First-principles data

gaseous GeO2 (name: germanium dioxide) was studied in ωB97X-D3(BJ), where its Hirshfeld partial charge on germanium equals 0.77 e and its Hirshfeld net atomic charge on each oxygen equals -0.39 e. A B atom (bonded to 3 Cl, and to O of the surface) of intact adsorbed BCl3 on MgO(100) (clean surface) (surface coverage 0.71 nm⁻²) was studied in r2SCAN+rVV10 (remark: a bond of the surface opens), where its B-Cl bond length (min) equals 1.89 Å, its longest B-Cl bond distance equals 1.92 Å, its distance from adsorbate B to the bonded surface O atom equals 1.42 Å and its z − z(top heavy atom of the adsorbate-free surface) equals 1.9 Å. Within r2SCAN-D4/SMD//B3LYP-D4, the aqueous cleavage of the Si-H bond of Si(SiH3)3-H (a cluster model of silicon) by OH⁻ with N(CH3)4⁺ (reactants plus 3 explicit H2O, preformed etchant complex conc. 1 M, associative mechanism) (remark: this method missed its lab check) is found to have a free energy of the pre-reaction complex with respect to the isolated reactants at 25 °C of 27.4 kJ mol⁻¹, a G$_{rel}$ of the 1st TS (forming Si–O bond, 25 °C, zero at separated reactants) of 52.5 kJ mol⁻¹, a free energy of intermediate 1 (adduct) at 25 °C with respect to the separated reactants of 33.8 kJ mol⁻¹, a G$_{rel}$ of intermediate 2 after bond scission and attachment of a new group to the center (25 °C, reference: separated reactants) of 68.0 kJ mol⁻¹, a ΔG‡ of TS3 (step with 2 H transfers) with respect to the separated reactants at 25 °C of 62.3 kJ mol⁻¹ and a relative Gibbs energy of the post-reaction complex (25 °C, separated reactants as zero) of -59.4 kJ mol⁻¹. Within LAK on r2SCAN geometries, c-Si (Fd-3m) at a substitutional Bi doping level of 7.7×10²⁰ cm⁻³ (atomic fraction 1.56%) (periodic charge-neutral doping, pristine r2SCAN lattice constants, SOC not included) (remark: the same calculation in HSE06 missed its lab check) is found to have a calculated bandgap shift upon doping, measured between the host-like band edges of -0.075 eV. Within ωB97M-V/SMD//B3LYP-D4 with 12 explicit outer waters, the binding of the C$_2$H$_4$NO$_2$⁻ anion to [Ba(H$_2$O)$_9$]²⁺ yielding [Ba(C$_2$H$_4$NO$_2$)(H$_2$O)$_8$]⁺ + H$_2$O in water (ligand, in any protonation state: glycinate) (remark: this method missed its lab check; the method's mean absolute error on like measurements is 1.8 log units) is found to have a log10 of the association constant at 25 °C of -1.5 and a standard-state reaction Gibbs free energy (25 °C) of 8.5 kJ mol⁻¹. Within binary-encounter-Bethe (BEB) theory on Hartree-Fock orbitals with an ωB97M-V threshold, gaseous WF4Cl2 (name: dichlorotetrafluorotungsten) (remark: not checked against measurements; Hartree-Fock's electronic state may differ from DFT's) is found to have a 200 eV total electron ionisation (EI) cross-section of 10.7 Å², a 500 eV total electron ionisation (EI) cross-section of 6.83 Å² and a 1000 eV total electron ionisation (EI) cross-section of 4.28 Å². Within HSE06 on r2SCAN geometries, an O atom (neighbours Ga at 1.82 Å (which has 4 O), Zn at 2.01 Å (4 O), In at 2.06 Å (4 O); 2.95 Å from the defect) at an O vacancy (charge +1; the missing O was bonded to 3 In and 1 Ga; nearest metals In at 2.1 Å, In at 2.2 Å, In at 2.3 Å, Ga at 2.3 Å and Ga at 3.3 Å) in InGaZnO$_4$ in the amorphous state (remark: a learned potential made the glass; it may ionize in a larger cell; this form is never the stable one in HSE06) is found to have a local s spin magnetization inside the PAW sphere of 0.004 electrons and a n$_p$↑ − n$_p$↓ within the atomic PAW sphere of 0.039 electrons. Within r²SCAN, a Ga atom (bonded to 4 O; 2.95 Å from the defect) at interstitial H (charge +1; as a hydroxyl; nearest metals Ga at 2.4 Å, Zn at 2.5 Å, Zn at 2.8 Å, Zn at 2.9 Å and Zn at 2.9 Å) in amorphous multicomponent oxide with In, Ga and Zn cations in a mole ratio of 1:3:2 (remark: not checked against measurements; a learned potential made the glass; without the cell's charged background, about 0.2 eV higher per unit of positive charge; with the core hole its sign may differ) is found to have a Ga 1s XPS binding energy shift (initial-state approximation) referenced to the mean of all Ga sites in the defect-free film of 0.12 eV and a change in the atom's initial-state Ga 1s binding energy on introducing the defect of 0.12 eV.